Computed values

## wurtzite GaN (space group P63mc), vacancy of Ga next to interstitial H, net spin 1 μB at charge -1 and 0 μB at charge -2
HISS results
remark: from an extrapolated curve; such barriers missed their lab check, and real ones can be far lower
hole capture barrier Eb (classical, CCD, initial charge state q = -2): 0.87 eV

## non-crystalline InGaZnO4 formed by cooling at 3 kelvin per picosecond, Zn atom (bonded to 4 O at 1.91 to 2.02 Å), defect-free, quenched sample 4
r2SCAN with semicore states results
remark: such values missed their lab check; a learned potential made the glass
C_Q(⁶⁷Zn): -18.4 MHz

## Ta_4 cluster on α-cristobalite SiO2(101) with 4.9 single silanols per nm², lowest form found, unreacted with the surface
r2SCAN+rVV10 results
remark: this method missed its lab check; may include a change of the surface itself; rests on an intact structure that is metastable against reacting with the surface
reaction energy for cluster(N) → cluster(N−1) + isolated adatom, all adsorbed: 4.99 eV

## solid CCl3F3Si (SMILES FC(F)(F)[Si](Cl)(Cl)Cl), molecular crystal, space group C2/m, 2 formula units per primitive cell
rev-vdW-DF2 results
average length of the Si–Cl bonds: 2.027 Å
average length of the Si–C bonds: 1.935 Å
shortest intermolecular chlorine–fluorine contact distance: 3.25 Å
shortest intermolecular F···F distance: 3.01 Å
shortest intermolecular Cl···Cl distance: 3.76 Å

## reaction Ru(C2H5)Cp(CO)2* → Ru(C2H5)Cp(CO)* + CO* on Ru(0001)
RPBE//rev-vdW-DF2 results
activation energy from the adsorbed reactant: 0.06 eV
saddle-point energy with respect to the gaseous reactant: -0.29 eV

## gaseous FeOCl2⁻, sextet, anion of: dichlorooxoiron
ωB97X-D3(BJ) results
R_Fe–O: 1.672 Å
central atom–ligand distance d(Fe–Cl): 2.267 Å
θ(Cl–Fe–Cl): 114 °
θ_Cl-Fe-O: 123 °

## SiC (space group #186), S_C at the C core of the basal-plane 30° Shockley partial dislocation, 4H polytype, Burgers vector 1/3⟨1-100⟩, line along ⟨11-20⟩, glide plane (0001), core structure: glide set, with its core atoms paired along the line, one defect per 12.3 Å of line
DFT-r2SCAN results
shortest interatomic distance from S in the bulk crystal (charge state +2): 2.18 Å
Löwdin partial charge of S in the bulk for the +2 charge state: 0.00 e

## clean Ta(110) surface, surface Ta atom (bonded to H and 10 Ta, and to Cl of the adsorbate; 0.1 Å above the adsorbate-free surface's top heavy atom) beside reacted HCl (split into Cl (on Ta) and H (on Ta)), coverage 0.81 per nm²
r2SCAN on r2SCAN+rVV10 geometries results
remark: other products may be lower
Ta Bader charge (ground state): 0.30 e
net Bader charge of the core-ionized tantalum atom, core-hole charge included: -0.40 e